First-principles data

r2SCAN shifted to the HSE06 gap run on MgTlRb₂F₅ in Immm, no. 71 finished: refractive index at 589 nm for light polarized along a = 1.60, RI at 589 nm (along b) = 1.59, RI at 589 nm (along c) = 1.60